First-principles data

cubic HfW4Zr [No. 216] by r2SCAN meta-GGA → bare Drude plasma energy 4.60 eV, solar absorptance of an opaque sample 42 %, visible transmittance T_vis at a film thickness of 10 nm 12 %, average interband dielectric loss factor ε″ over the 800–2500 nm band 26
monoclinic Cl9CuMn2Tl3 [No. 12] by r²SCAN+U → average electron effective mass 0.73 m_e
monoclinic Al4Gd4O11 [No. 6] by r2SCAN meta-GGA → bulk elastic modulus 182 GPa
orthorhombic In14SbSn [No. 38] by r2SCAN meta-GGA → ρλ along the worst axis 16.5 ×10⁻¹⁶ Ω m²
orthorhombic HfNi5P2 [No. 71] by r2SCAN meta-GGA → Bader partial charge averaged over Hf sites 1.84 e, Bader partial charge averaged over Ni sites -0.09 e, Bader partial charge averaged over P sites -0.70 e
Ni7Si2Sb [I4/mmm] by r2SCAN meta-GGA → real part of the dielectric function at 633 nm -6.3, optical dielectric constant (imaginary part, 633 nm) 19
InBr [Cmcm] by r²SCAN+rVV10 → Bader partial charge averaged over In sites 0.69 e, Bader partial charge averaged over Br sites -0.69 e
tetragonal O5PdPr2Ra [No. 127] by HSE06 hybrid DFT (remark: 4f levels left out) → computed bandgap 4.03 eV
rhombohedral CrO12Y6 [No. 148] by r2SCAN meta-GGA → shear modulus G 63.0 GPa, E 166 GPa, transverse contraction ratio 0.32, D_calc 5.17 g/cm^3, hydrostatic bulk modulus 155 GPa, universal anisotropy 0.45
litidionite (CuKNaO10Si4) by r²SCAN+U → Bader partial charge averaged over K sites 0.89 e, Bader partial charge averaged over Na sites 0.90 e, Bader partial charge averaged over Cu sites 1.29 e, Bader partial charge averaged over Si sites 3.33 e, Bader partial charge averaged over O sites -1.64 e
tetragonal H4HfPu [No. 123] by r2SCAN meta-GGA → magnetization M 0.00 μB per atom
tetragonal AlCa2FO3 [No. 129] by r²SCAN shifted to the HSE06 gap → RI at 589 nm (polarization ⊥ c) 1.73, refractive index along the c axis at 589 nm 1.76
hexagonal B2Co3Gd [No. 191] by r2SCAN meta-GGA → max. atomic-sphere spin moment m_s 7.05 μB
orthorhombic Cs2I5MgRb [No. 71] by r²SCAN+rVV10 → computed minimum direct band gap with spin-orbit coupling 3.50 eV
monoclinic Au6MgZr2 [No. 12] by r2SCAN meta-GGA → L* (CIELAB colour) 76, CIELAB red-green coordinate a* -2, yellowness (b*) 2, metric chroma C*_ab 3
monoclinic Ba3Ca8Sr2 [No. 12] by r2SCAN meta-GGA → zz component of the Sr electric-field-gradient tensor in its principal axis system -1.51 ×10²¹ V/m², Sr-site field-gradient asymmetry parameter 0.47, Sr quadrupolar coupling constant C_Q (absolute value) 11.1 MHz, frequency of the uppermost Sr NQR line 1.82 MHz
tetragonal In2P4SnZn [No. 121] by GW (G0W0@r²SCAN) → computed minimum direct band gap 1.47 eV, Z_VBM 0.76, QP weight at the CBM 0.78, computed band gap including spin-orbit coupling 1.45 eV, computed minimum direct band gap with spin-orbit coupling 1.45 eV
Sc4CBi2 [I4/mmm] by r2SCAN meta-GGA → E_form -0.83 eV per atom
monoclinic As4CoCr3 [No. 10] by r2SCAN meta-GGA → C46 -0.8 GPa
orthorhombic NiPt5V2 [No. 55] by r2SCAN meta-GGA → zz component of the V electric-field-gradient tensor in its principal axis system -1.03 ×10²¹ V/m², V-site field-gradient asymmetry parameter 0.21, V quadrupolar coupling constant C_Q (absolute value) 1.30 MHz, frequency of the uppermost V NQR line 0.277 MHz, zz component of the Ni electric-field-gradient tensor in its principal axis system -1.35 ×10²¹ V/m², Ni-site field-gradient asymmetry parameter 0.54
orthorhombic cesium molybdenyl iodate [No. 33] by r2SCAN meta-GGA → C11 49.6 GPa, C12 17.8 GPa, C13 20.3 GPa, C22 68.6 GPa, C23 22.3 GPa, C33 81.5 GPa
Sc6SnAs2S3 [C2/m] by r2SCAN meta-GGA → C11 185 GPa, C12 41.4 GPa, C13 34.4 GPa, C22 147 GPa, C23 73.9 GPa, C33 160 GPa
MgHf2Rh4Sn [R-3m] by r2SCAN meta-GGA → computed bandgap 0.00 eV
La2OSe2 [Pnma] by r²SCAN+rVV10 → shear modulus G 25.1 GPa, E 66.2 GPa, transverse contraction ratio 0.32, D_calc 5.97 g/cm^3, hydrostatic bulk modulus 57.9 GPa, universal anisotropy 0.62